DFT results

r2SCAN run on Ba4Ru3NbO12 (space group R-3m) finished: mean Bader charge on barium atoms = 1.62 e, mean Bader charge on ruthenium atoms = 1.64 e, mean Bader charge on niobium atoms = 2.77 e, mean Bader charge on oxygen atoms = -1.18 e
r2SCAN run on Co3Ge (space group Pm-3m) finished: mean Bader charge on cobalt atoms = 0.04 e, mean Bader charge on germanium atoms = -0.11 e